DFT results

## Y7Rh3 (space group P63mc), Lu substituting for Y (site 1 of 3), 1 in 28
DFT (PBEsol) results
density of electronic states g(E) within roughly 0.4 eV on either side of the Fermi level: 1.050 states/eV per atom

## L12 VPd₃, lead substitutional on vanadium (Pb_V), 12.5% Pb
HSEsol results
remark: not the ground state
density of electronic states g(E) within roughly 0.4 eV on either side of the Fermi level: 0.421 states/eV per atom
degree of spin polarisation around EF: 26.44 %
total spin moment per cell: 12.09 μB
highest spin moment of any atom: 2.034 μB

## Au₃Sn₃Bi (space group R3̄)
DFT (r2SCAN) results
density of electronic states g(E) within roughly 0.4 eV on either side of the Fermi level: 0.397 states/eV per atom

## FeIrPt₆ (space group C2/m), aluminum substitutional on iron (Al_Fe), 1 in 4
DFT (r2SCAN) results
density of electronic states g(E) within roughly 0.4 eV on either side of the Fermi level: 0.737 states/eV per atom
degree of spin polarisation around EF: 2.58 %
total spin moment per cell: 15 μB
highest spin moment of any atom: 3.575 μB

## Ca2Pd4InSb3 (space group P-4m2)
r²SCAN+rVV10+SOC results
density of electronic states g(E) within roughly 0.4 eV on either side of the Fermi level: 0.467 states/eV per atom

## YSc₂Pt₉ (space group P4/mmm), neutral scandium vacancy (V_Sc), 24-atom cell
DFT (PBEsol) results
density of electronic states g(E) within roughly 0.4 eV on either side of the Fermi level: 0.759 states/eV per atom

## Ta₈Zn (space group I4/mmm), neutral tantalum vacancy (V_Ta) (next to 12 Ta and 2 Zn), 27-atom cell
HSEsol results
density of electronic states g(E) within roughly 0.4 eV on either side of the Fermi level: 0.829 states/eV per atom

## K₂ScRuO₆ (space group Fm3̄m), calcium substitutional on scandium (Ca_Sc), 1 in 4
rev-vdW-DF2 results
density of electronic states g(E) within roughly 0.4 eV on either side of the Fermi level: 0.385 states/eV per atom

## RuIn2 (space group P4/mmm), Mg substituting for In, 1 in 16
DFT (PBEsol) results
density of electronic states g(E) within roughly 0.4 eV on either side of the Fermi level: 0.479 states/eV per atom

## CaMg2Rh (space group Cmcm), neutral Ca vacancy, 32-atom cell
DFT (r2SCAN) results
density of electronic states g(E) within roughly 0.4 eV on either side of the Fermi level: 0.448 states/eV per atom

## Zr₄SnS₈ (space group R3̄m)
hybrid DFT (HSE06) results
density of electronic states g(E) within roughly 0.4 eV on either side of the Fermi level: 0.321 states/eV per atom

## SrPtGa6 (space group P4/mmm)
DFT (r2SCAN) results
density of electronic states g(E) within roughly 0.4 eV on either side of the Fermi level: 0.271 states/eV per atom

## LaCoAs2 (space group P4/nmm), neutral As-on-Co antisite, 32-atom cell
DFT (PBEsol) results
density of electronic states g(E) within roughly 0.4 eV on either side of the Fermi level: 0.628 states/eV per atom
degree of spin polarisation around EF: 4.24 %
total spin moment per cell: 1.94 μB
highest spin moment of any atom: 0.478 μB

## In3Se2S2 (space group Imma)
hybrid DFT (HSE06) results
density of electronic states g(E) within roughly 0.4 eV on either side of the Fermi level: 0.274 states/eV per atom

## RuTlOCl4, Te substituting for Cl in a sheet, 1 in 16
DFT (PBEsol) results
density of electronic states g(E) within roughly 0.4 eV on either side of the Fermi level: 0.369 states/eV per atom

## La₂GaAlSi₄ (space group Amm2)
hybrid DFT (HSE06) results
density of electronic states g(E) within roughly 0.4 eV on either side of the Fermi level: 0.358 states/eV per atom
maximum zone-centre vibrational frequency of the computational cell: 360.6 cm-1